First-principles data

r²SCAN run on h-BN (space group P6_3/mmc), pair made of beryllium incorporated on the boron sublattice and carbon incorporated on the boron sublattice, at the measured lattice, charge 0 (remark: such values missed their lab check, which had only other elements) finished: B 1s BE shift vs. defect-free bulk in the initial-state approximation (single atom 3.8 Å from the defect centre, higher-valued of 2 environments at this distance) = 0.55 eV